| Compound | System | Method | Remark | Result |
|---|---|---|---|---|
| gallium zinc oxide (amorphous, 1 Ga per 5 Zn) | Zn atom (bonded to 4 O; to 3 O without the defect; 3.25 Å from the defect) at an O vacancy (charge +2; the missing O was bonded to 4 Zn; nearest metals Zn at 1.9 Å, Zn at 2.4 Å, Zn at 2.7 Å, Zn at 2.8 Å and Ga at 3.1 Å) | LAK on r2SCAN geometries | such values missed their lab check; a learned potential made the glass; includes a lasting rearrangement of the glass | C_Q(⁶⁷Zn) 19.2 MHz |
| indium zinc oxide (amorphous, 1 In per 1 Zn) | Zn atom (bonded to 4 O at 1.95 to 2.16 Å), defect-free, quenched sample 3 | LAK on r2SCAN geometries | such values missed their lab check; a learned potential made the glass | C_Q(⁶⁷Zn) 51.4 MHz |
| InGaZnO4 in a low-density amorphous state at 5.53 g/cm³ | Zn atom (bonded to 4 O at 1.94 to 2.07 Å), defect-free, quenched sample 5 | r2SCAN with semicore states | such values missed their lab check; a learned potential made the glass | C_Q(⁶⁷Zn) 21.2 MHz |
| gallium zinc oxide (amorphous, 2 Ga per 1 Zn) | Zn atom (bonded to 4 O; 3.89 Å from the defect) at an O vacancy holding one H (charge -1; as H on metal; the missing O was bonded to 3 Ga; nearest metals Ga at 1.9 Å, Ga at 1.9 Å, Ga at 2.3 Å, Zn at 3.2 Å and Ga at 3.3 Å) | DFT (r2SCAN) | such values missed their lab check; a learned potential made the glass; metals trap two of the electrons, and in HSE06 such forms are almost never as stable as charge +1 | C_Q(⁶⁷Zn) 33.3 MHz; quadrupolar asymmetry parameter ηQ 0.18 |
| amorphous In-Zn oxide (In:Zn = 1:5) | Zn atom (bonded to 4 O at 1.92 to 2.02 Å), defect-free, quenched sample 2 | HSE06 on r2SCAN geometries | such values missed their lab check; a learned potential made the glass | C_Q(⁶⁷Zn) 14.5 MHz |
| non-crystalline In–Ga–Zn oxide with [In]:[Ga]:[Zn] = 1:1:2 | Zn atom (bonded to 4 O; 3.71 Å from the defect) at an O vacancy holding one H (charge -1; as H on metal; the missing O was bonded to 1 In, 1 Ga and 2 Zn; nearest metals Zn at 2.0 Å, Ga at 2.0 Å, In at 2.1 Å, Zn at 2.3 Å and Zn at 3.4 Å) | DFT (r2SCAN) | such values missed their lab check; a learned potential made the glass; it may ionize in a larger cell; metals trap two of the electrons, and in HSE06 such forms are almost never as stable as charge +1 | C_Q(⁶⁷Zn) 18.0 MHz; quadrupolar asymmetry parameter ηQ 0.67 |
| amorphous In-Ga-Zn oxide (In:Ga:Zn = 2:1:2) | Zn atom (bonded to 3 O; to 4 O without the defect; 3.72 Å from the defect) at interstitial H (charge -1; as a hydroxyl; nearest metals Zn at 2.3 Å, Zn at 2.4 Å, In at 2.5 Å, In at 2.7 Å and In at 3.3 Å) | DFT (r2SCAN) | such values missed their lab check; a learned potential made the glass; metals trap two of the electrons, and in HSE06 such forms are almost never as stable as charge +1; includes a lasting rearrangement of the glass | C_Q(⁶⁷Zn) 52.6 MHz; quadrupolar asymmetry parameter ηQ 0.62 |
| amorphous Ga-Zn oxide (Ga:Zn = 1:2) | Zn atom (neighbours O at 1.93, 1.96 and 2.11 Å; H at 1.71 Å; nearest metal Zn at 2.84 Å; 1.71 Å from the defect) at an O vacancy holding one H (charge +1; as H on metal; the missing O was bonded to 4 Zn; nearest metals Zn at 1.8 Å, Zn at 2.0 Å, Zn at 2.5 Å, Zn at 3.0 Å and Ga at 3.0 Å) | DFT (r2SCAN) | such values missed their lab check; a learned potential made the glass; the sign means little, as η is near 1 | C_Q(⁶⁷Zn) 19.9 MHz; quadrupolar asymmetry parameter ηQ 0.90 |
| non-crystalline In–Ga–Zn oxide with [In]:[Ga]:[Zn] = 1:3:2 | Zn atom (bonded to 5 O; 3.28 Å from the defect) at an O vacancy holding one H (charge +1; as H on metal; the missing O was bonded to 1 In, 1 Ga and 1 Zn; nearest metals Zn at 1.7 Å, Ga at 2.0 Å, In at 2.6 Å, Ga at 3.1 Å and Ga at 3.2 Å) | DFT (r2SCAN) | such values missed their lab check; a learned potential made the glass | C_Q(⁶⁷Zn) 17.2 MHz; quadrupolar asymmetry parameter ηQ 0.82 |
| amorphous In-Ga-Zn oxide (In:Ga:Zn = 1:3:6) | Zn atom (bonded to 4 O at 1.93 to 2.03 Å), defect-free, quenched sample 2 | LAK on r2SCAN geometries | such values missed their lab check; a learned potential made the glass; the sign means little, as η is near 1 | C_Q(⁶⁷Zn) -15.0 MHz |
| amorphous Ga-Zn oxide (Ga:Zn = 1:1) | Zn atom (bonded to 5 O; 3.94 Å from the defect) at an O vacancy (charge 0; the missing O was bonded to 2 Ga and 1 Zn; nearest metals Zn at 1.6 Å, Ga at 1.6 Å, Ga at 2.7 Å, Zn at 3.7 Å and Ga at 3.7 Å) | LAK on r2SCAN geometries | such values missed their lab check; a learned potential made the glass | C_Q(⁶⁷Zn) -26.6 MHz |
| amorphous In-Zn oxide (In:Zn = 1:3) | Zn atom (bonded to 3 O; to 4 O without the defect; 2.82 Å from the defect) at an O vacancy holding one H (charge -1; as H on metal; the missing O was bonded to 4 Zn; nearest metals Zn at 1.3 Å, Zn at 1.7 Å, Zn at 1.7 Å, Zn at 2.8 Å and In at 3.3 Å) | LAK on r2SCAN geometries | such values missed their lab check; a learned potential made the glass; it may ionize in a larger cell; metals trap two of the electrons, and in HSE06 such forms are almost never as stable as charge +1; includes a lasting rearrangement of the glass | C_Q(⁶⁷Zn) 53.8 MHz |
| non-crystalline In–Ga–Zn oxide with [In]:[Ga]:[Zn] = 1:1:4 | Zn atom (bonded to 4 O at 1.89 to 2.19 Å), defect-free, quenched sample 3 | r2SCAN with semicore states | such values missed their lab check; a learned potential made the glass; the sign means little, as η is near 1 | C_Q(⁶⁷Zn) -16.5 MHz |
| non-crystalline In–Ga–Zn oxide with [In]:[Ga]:[Zn] = 3:1:1 | Zn atom (bonded to 4 O at 1.95 to 2.13 Å), defect-free, quenched sample 1 | LAK on r2SCAN geometries | such values missed their lab check; a learned potential made the glass | C_Q(⁶⁷Zn) 25.6 MHz |
| non-crystalline In–Ga–Zn oxide with [In]:[Ga]:[Zn] = 1:4:1 | Zn atom (bonded to 4 O; 3.34 Å from the defect) at an O vacancy (charge 0; the missing O was bonded to 3 Ga; nearest metals Ga at 1.6 Å, Ga at 1.7 Å, Ga at 2.4 Å, Ga at 2.8 Å and Ga at 3.2 Å) | HSE06 on r2SCAN geometries | such values missed their lab check; a learned potential made the glass | C_Q(⁶⁷Zn) 18.7 MHz |
| amorphous Ga-Zn oxide (Ga:Zn = 5:1) | Zn atom (bonded to 4 O; 2.44 Å from the defect) at interstitial H (charge +1; as a hydroxyl; nearest metals Zn at 2.4 Å, Ga at 2.6 Å, Ga at 2.6 Å, Zn at 2.8 Å and Zn at 2.8 Å) | DFT (r2SCAN) | such values missed their lab check; a learned potential made the glass | C_Q(⁶⁷Zn) 33.0 MHz; quadrupolar asymmetry parameter ηQ 0.08 |